CuAl2-type In<sub>2</sub>Cu [I4/mcm, No. 140] by PBEsol => N(E) within ~0.2 eV of E<sub>F</sub> 0.363 states/eV per atom
ordered GeS<sub>0.5</sub>Te<sub>1.5</sub> [Cm, No. 8] by r2SCAN+D3(BJ) => highest Γ-point phonon frequency of the simulation cell 382.7 cm^-1
antifluorite Mg<sub>2</sub>Ge by r2SCAN => calculated energy band gap 0.4 eV; vs lab value: band gap 0.57 eV
NbAlO<sub>4</sub> [F-43m, No. 216] by PBEsol => wavenumber of the lowest-lying optical phonon at the Brillouin zone centre (negative if imaginary) 49.31 cm^-1
RhEuSi [P4/nmm, No. 129] by HSE06 (remark: doubtful: it relaxed to a cell whose proportions differ from the given one's by over 8%) => net magnetic moment μ 2.5 μ_B/atom
InNa<sub>2</sub>SbI<sub>5</sub>Br [P1, No. 1] by PBEsol (remark: doubtful) => direction-averaged optical dielectric constant 6.552, static refractive index n(0) averaged over directions 2.560
Zr2Ru3Si [R-3m] by r2SCAN => mass density 8.911 g/cm³, average nearest-neighbour interatomic distance 2.576 Å, lattice parameter a 5.386 Å, c-axis length 11.43 Å, Ru-site bond length averaged over the 12 nearest neighbours 2.799 Å
NbSc<sub>3</sub>N<sub>4</sub> [Cmmm, No. 65] by WC => N(E) within ~0.2 eV of E<sub>F</sub> 0.247 states/eV per atom
Ga<sub>4</sub>HgZnAg<sub>2</sub>La<sub>2</sub> [C222, No. 21] by PBEsol+D3(BJ) => N(E) within ~0.4 eV of E<sub>F</sub> 0.415 states/eV per atom
TiMoSSe3 [P3m1], -0.8% biaxial strain in the (0001) plane by vdW-DF-cx => N(E) within ~0.2 eV of E<sub>F</sub> 0.294 states/eV per atom
Sn<sub>3</sub>HfS<sub>3</sub>Se<sub>5</sub> [P3m1, No. 156] by HSE06 => calculated energy band gap 1.2 eV
α-Si<sub>3</sub>N<sub>4</sub> [P31c, No. 159], (11-20)-plane biaxial strain: +3% by r2SCAN => strain energy E<sub>s</sub> 28.15 meV atom⁻¹, mean biaxial stress (tension positive) 14.01 GPa
TiIr2Al [I4/mmm] by r2SCAN+SOC => calculated energy band gap 0.0 eV
Zr2Se [P-3m1] by r2SCAN => formation enthalpy -1.0 eV atom⁻¹
Ca<sub>2</sub>SiSe<sub>5</sub> [Cm, No. 8] by PBEsol => calculated energy band gap 0.2 eV
Pd<sub>2</sub>NiTi [P4/mmm, No. 123], at 3 GPa by HSE06 => wavenumber of the lowest-lying optical phonon at the Brillouin zone centre (negative if imaginary) 132.3 cm^-1